Calculated properties

Crystal	Symmetry	System	Theory	Remark	Result
Cs4IrH6	#167	193Ir Mössbauer spectrum	r2SCAN+rVV10	-	ΔE_Q(Ir) -0.02 mm/s
CeYZn2As2O2	P4mm	-	r²SCAN	-	energy above the convex hull 6 meV/atom
MnAuTe2	#166	-	r2SCAN + spin-orbit coupling	-	m_L(Te) with spins along the c direction 0.052 μ_B; m_orb(Mn) for M ∥ a 0.027 μ_B; m_orb(Te) for M ∥ a 0.015 μ_B
rutile HfO2	-	substitutional Zr on the Hf site, in the growth that favours it most	r2SCAN with HSE06 band edges	further charges may be stable	formation energy ΔE_f with the Fermi level at the center of the bandgap 0.19 eV
AgBi(SO4)2	#148	holes	HSE06 + spin-orbit coupling	-	maximum power factor divided by relaxation time at room temperature 19 ×10¹⁰ W/(m K² s); maximum power factor divided by relaxation time at 600 K 24 ×10¹⁰ W/(m K² s); maximum power factor divided by relaxation time at 900 K 22 ×10¹⁰ W/(m K² s)
Pd2AuGa2	#127	-	r²SCAN	-	absolute value of the nuclear quadrupole coupling constant of gold 10.3 MHz; highest Au NQR frequency 5.14 MHz
ordered Ge0.5Si0.5O2	#152	holes	HSE06 + spin-orbit coupling	The holes are so heavy that they may hop rather than move in bands, which the calculation assumes	maximum power factor divided by relaxation time at room temperature 13 ×10¹⁰ W/(m K² s); maximum power factor divided by relaxation time at 600 K 14 ×10¹⁰ W/(m K² s)
Ca2InRuO6	#12	-	r2SCAN + spin-orbit coupling	-	orbital contribution to the Ru magnetic moment with spins oriented along [−0.02 1 0.14] -0.019 μ_B; orbital contribution to the Ru magnetic moment with spins oriented along [0.58 −0.05 1] -0.018 μ_B